formula; space group; case; theory; remark; net spin magnetisation per cell [μ_B]
tetragonal CdPbPF; P4/nmm, tetragonal; neutral Pb on the P site, simulation box of 32 atoms; HSEsol; doubtful; 1